Computed values

Q: What does HISS give for an O vacancy near the interface of amorphous Al2O3 on ZnO(11-20) (0.8 Å into the amorphous Al2O3 from interface 2, at a site bonded to 2 Al + 1 Zn) (remark: one site in one model; shallow levels aren't counted; includes a wider rearrangement of the stack; a lower structure may be missing)?
A: The charge state with the lowest formation energy at every Fermi level in the ZnO gap is 2 e.